crystal; space group; functional; energy of mixing from PbZr3O7 and PbHf3O7 in the P21/m structure [meV/atom]
ordered PbHf0.5Zr2.5O7; Pm; SevenNet-l3i5+D3(BJ) (machine-learned potential); 0.403